DFT results

Crystal	Space group	Case	Functional	Remark	Result
rhombohedral ZnInGaO4	R3m	boron at an interstitial site (B_i), modeled as ordered, 1 x 10^20 defects per cm^3 of charge +3, ignoring phonon scattering by free carriers, mean over all directions	r2SCAN + T-matrix and Boltzmann transport	this method missed its lab check on dopants that give free carriers; the defect's scattering is probably a little low; the real, disordered material conducts heat much less well	lattice thermal conductivity at 300 K with defect scattering from force-constant changes only (defect mass neglected) 14.3 W/(m·K)
wurtzite ZnO	P63mc	Pd on Zn's site, charge +1, 3 unpaired electrons, no free-carrier scattering, 1e20 defects/cm³, averaged over directions	PBEsol (partly with r2SCAN force constants) + T-matrix and Boltzmann transport	the same calculation in r2SCAN missed its lab check on dopants that give free carriers; the defect's scattering is probably a little low; leaves out scattering by the defect's spin or reorientation	κ_lat at 300 K with the defect modeled as a pure force-constant perturbation 34.1 W/(m·K)
beta-Si3N4	-	substitutional strontium impurity at the silicon site (Sr_Si), charge state -2, off-site Sr (interstitial–vacancy-like), free-carrier scattering neglected, defect concentration 1×10²⁰ cm⁻³	PBEsol (partly with r2SCAN force constants) + T-matrix and Boltzmann transport	the same calculation in r2SCAN missed its lab check on dopants that give free carriers; the defect's scattering is probably a little low; this method makes the pure crystal's conductivity far too high	300 K lattice thermal conductivity k⊥c 43.4 W/(m·K); lattice thermal conductivity along the c axis at 300 K 71.2 W/(m·K)
β-SiC	-	substitutional copper impurity at the carbon site (Cu_C), uncharged, 3 unpaired e⁻	HSE06 (partly with r2SCAN force constants) + T-matrix and Boltzmann transport	the same calculation in r2SCAN missed its lab check; leaves out scattering by the defect's spin or reorientation; may not be converged in the phonon mesh; rough, as it's largely extrapolated to long waves; from a small supercell, whose images affect the defect strongly	lattice thermal conductivity at 300 K for a defect concentration of 1 × 10²¹ cm⁻³ 77.6 W/(m·K)
cubic BN	-	substitutional iron impurity at the boron site (Fe_B), defect conc. 1E20/cm3, q = -2, 3 unpaired e⁻, excl. free-carrier scattering	PBEsol (partly with r2SCAN force constants) + T-matrix and Boltzmann transport	the same calculation in r2SCAN missed its lab check on dopants that give free carriers; the defect's scattering is probably a little low; leaves out scattering by the defect's spin or reorientation; from a small supercell, whose images affect the defect strongly	LTC at 300 K with a 20 nm boundary MFP 54.0 W/(m·K); LTC at 300 K with a 100 nm boundary MFP 125 W/(m·K); LTC at 300 K with a 1000 nm boundary MFP 211 W/(m·K)
bixbyite In2O3	Ia-3	Cd on In's site, C2-symmetric In site, charge -1, no free-carrier scattering	HSE06 (partly with r2SCAN force constants) + T-matrix and Boltzmann transport	the same calculation in r2SCAN missed its lab check on dopants that give free carriers; the defect's scattering is probably a little low	lattice thermal conductivity at 300 K for a defect concentration of 1 × 10¹⁷ cm⁻³ 12.8 W/(m·K); lattice component of the thermal conductivity at 300 K with 1 × 10¹⁸ defects per cm³ 12.8 W/(m·K); lattice thermal conductivity κl (300 K, 1e19 defects/cm³) 12.7 W/(m·K); kph (300 K, defect conc. 1e20 cm⁻³) 12.3 W/(m·K); lattice thermal conductivity at 300 K for a defect concentration of 1 × 10²¹ cm⁻³ 10.2 W/(m·K)
zinc-blende ZnSe	F-43m	P on Se's site, charge -1, no free-carrier scattering, 1e20 defects/cm³	HSE06 (partly with r2SCAN force constants) + T-matrix and Boltzmann transport	the same calculation in r2SCAN missed its lab check on dopants that give free carriers; the defect's scattering is probably a little low	LTC at 300 K with a 20 nm boundary MFP 3.81 W/(m·K); LTC at 300 K with a 100 nm boundary MFP 7.41 W/(m·K); LTC at 300 K with a 1000 nm boundary MFP 12.2 W/(m·K)
β-Ga2O3	-	substitutional lead impurity at the gallium site (Pb_Ga), 1×10²⁰ cm⁻³ defects of charge +1 on octahedral gallium sites, free-carrier scattering omitted, a axis longest and b shortest	PBEsol (partly with r2SCAN force constants) + T-matrix and Boltzmann transport	the same calculation in r2SCAN missed its lab check on dopants that give free carriers; the defect's scattering is probably a little low	lattice thermal conductivity along the a axis at 300 K 9.79 W/(m·K); phonon thermal conductivity in the b direction at 300 K 16.4 W/(m·K); lattice contribution to the thermal conductivity normal to both the a and b axes at 300 K 12.5 W/(m·K)
rutile SnO2	P42/mnm	substitutional chromium impurity at the tin site (Cr_Sn), uncharged, 2 unpaired electrons per defect, mean over crystal directions	HSE06 (partly with r2SCAN force constants) + T-matrix and Boltzmann transport	the same calculation in r2SCAN missed its lab check; leaves out scattering by the defect's spin or reorientation	lattice thermal conductivity at 300 K for a defect concentration of 1 × 10¹⁷ cm⁻³ 47.7 W/(m·K); lattice component of the thermal conductivity at 300 K with 1 × 10¹⁸ defects per cm³ 47.6 W/(m·K); lattice thermal conductivity κl (300 K, 1e19 defects/cm³) 46.7 W/(m·K); kph (300 K, defect conc. 1e20 cm⁻³) 40.2 W/(m·K); lattice thermal conductivity at 300 K for a defect concentration of 1 × 10²¹ cm⁻³ 22.0 W/(m·K)
w-AlN	-	arsenic at an interstitial site (As_i), neutral spin-1/2 center, direction-averaged	HSE06 (partly with r2SCAN force constants) + T-matrix and Boltzmann transport	the same calculation in r2SCAN missed its lab check; leaves out scattering by the defect's spin or reorientation	lattice thermal conductivity at 300 K for a defect concentration of 1 × 10¹⁷ cm⁻³ 337 W/(m·K); lattice component of the thermal conductivity at 300 K with 1 × 10¹⁸ defects per cm³ 318 W/(m·K); lattice thermal conductivity κl (300 K, 1e19 defects/cm³) 236 W/(m·K); kph (300 K, defect conc. 1e20 cm⁻³) 100 W/(m·K)
diamond-cubic Ge	-	chromium at an interstitial site (Cr_i), +1 charge state with 5 unpaired e⁻, excluding scattering by free carriers	PBEsol (partly with r2SCAN force constants) + T-matrix and Boltzmann transport	the same calculation in r2SCAN missed its lab check on dopants that give free carriers; leaves out scattering by the defect's spin or reorientation; the host's gap nearly or wholly closes in this functional; rough, as an atom is too loosely held to be harmonic; sensitive to a small gap between the defect's levels	lattice thermal conductivity at 300 K for a defect concentration of 1 × 10¹⁷ cm⁻³ 49.7 W/(m·K); lattice component of the thermal conductivity at 300 K with 1 × 10¹⁸ defects per cm³ 48.3 W/(m·K); lattice thermal conductivity κl (300 K, 1e19 defects/cm³) 42.3 W/(m·K); kph (300 K, defect conc. 1e20 cm⁻³) 26.9 W/(m·K); lattice thermal conductivity at 300 K for a defect concentration of 1 × 10²¹ cm⁻³ 10.7 W/(m·K)
B3 AlAs	-	substitutional tantalum impurity at the aluminum site (Ta_Al), +2 charge state, 1 × 10²⁰ defects per cm³, excluding phonon scattering by free carriers	r2SCAN + T-matrix and Boltzmann transport	this method missed its lab check on dopants that give free carriers; the defect's scattering is probably a little low	LTC at 300 K with a 20 nm boundary MFP 6.19 W/(m·K); LTC at 300 K with a 100 nm boundary MFP 11.3 W/(m·K); LTC at 300 K with a 1000 nm boundary MFP 17.2 W/(m·K)
zinc-blende BP	F-43m	titanium at an interstitial site (Ti_i), defect conc. 1E20/cm3, q = +1, 3 unpaired e⁻, excl. free-carrier scattering	HSE06 (partly with r2SCAN force constants) + T-matrix and Boltzmann transport	the same calculation in r2SCAN missed its lab check on dopants that give free carriers; leaves out scattering by the defect's spin or reorientation	lattice thermal conductivity at 300 K with defect scattering from force-constant changes only (defect mass neglected) 270 W/(m·K)
zinc-blende InP	F-43m	substitutional nickel impurity at the indium site (Ni_In), defect conc. 1E20/cm3, q = -1, 2 unpaired e⁻, excl. free-carrier scattering	PBEsol (partly with r2SCAN force constants) + T-matrix and Boltzmann transport	the same calculation in r2SCAN missed its lab check on dopants that give free carriers; the defect's scattering is probably a little low; leaves out scattering by the defect's spin or reorientation; from a small supercell, whose images affect the defect strongly; sensitive to a small gap between the defect's levels	LTC at 300 K with a 20 nm boundary MFP 3.07 W/(m·K); LTC at 300 K with a 100 nm boundary MFP 5.42 W/(m·K); LTC at 300 K with a 1000 nm boundary MFP 7.89 W/(m·K)
zinc-blende GeSi	F-43m	Co on Ge's site, ordered model, neutral, 1 unpaired electron	HSE06 (partly with r2SCAN force constants) + T-matrix and Boltzmann transport	the same calculation in r2SCAN missed its lab check; leaves out scattering by the defect's spin or reorientation; rough, as its electronic state depends on the k-points; the real, disordered material conducts heat much less well	lattice thermal conductivity at 300 K for a defect concentration of 1 × 10¹⁷ cm⁻³ 130 W/(m·K); lattice component of the thermal conductivity at 300 K with 1 × 10¹⁸ defects per cm³ 115 W/(m·K); lattice thermal conductivity κl (300 K, 1e19 defects/cm³) 79.4 W/(m·K); kph (300 K, defect conc. 1e20 cm⁻³) 32.7 W/(m·K); lattice thermal conductivity at 300 K for a defect concentration of 1 × 10²¹ cm⁻³ 9.25 W/(m·K)
monoclinic HfO2	-	arsenic at an interstitial site (As_i), q = +3, w/o free-carrier scattering, directional avg.	r2SCAN + T-matrix and Boltzmann transport	this method missed its lab check on dopants that give free carriers; the defect's scattering is probably a little low; the host's anharmonic force constants fit less well than usual	lattice thermal conductivity at 300 K for a defect concentration of 1 × 10¹⁷ cm⁻³ 13.0 W/(m·K); lattice component of the thermal conductivity at 300 K with 1 × 10¹⁸ defects per cm³ 13.0 W/(m·K); lattice thermal conductivity κl (300 K, 1e19 defects/cm³) 12.5 W/(m·K); kph (300 K, defect conc. 1e20 cm⁻³) 9.56 W/(m·K); lattice thermal conductivity at 300 K for a defect concentration of 1 × 10²¹ cm⁻³ 4.78 W/(m·K)